aqueous equilibrium [Zn(C6H5O7)(H2O)3]⁻ ⇌ [Zn(C6H5O7)(OH)(H2O)]²⁻ + H2O + H⁺, ligand, in any protonation state: citrate by PBE0-D3(BJ)/SMD//B3LYP-D4 with no outer waters and a literature proton hydration energy (remark: the same calculation in ωB97M-V/SMD missed its lab check; the method's mean absolute error on like measurements is 4.1 log units) => negative base-10 logarithm of the acid dissociation constant at 25 °C 11.3